isolated slab with 6 metal-atom layers built from bulk ferroelectric Pca21 Hf0.5Zr0.5O2 in the (101) orientation, 1 × (F⁻ adsorbate on the positive side, substitutional F at an O site on the negative side) per 37 Å² cell, Hf and Zr occupying alternate planes, polar along c | r2SCAN+rVV10 (remark: not checked against measurements; the bare film is only metastable) | ΔE per added surface charge pair vs. the bare slab (HF consumed, H2O released, ΔE < 0 is favorable) -4.019 eV | change in ionization potential relative to the bare film (from the bulk VBM, averaged over both surfaces) 0.44 eV
isolated slab with 6 metal-atom layers built from bulk ferroelectric Pca21 HfO2 in the (010) orientation, c as polar axis, both surfaces N-substituted, each with 1 × 2 N replacing 1 × 3 O per 26 Å² | one-shot HSE06 on r2SCAN+rVV10 orbitals and geometries (remark: not checked against measurements; the bare film is only metastable) | formation energy from the clean slab per 2 N substituted for 3 O (NH3 consumed, H2O released, negative if exothermic) 4.546 eV | change in ionization potential relative to the bare film (from the bulk VBM, averaged over both surfaces) -0.29 eV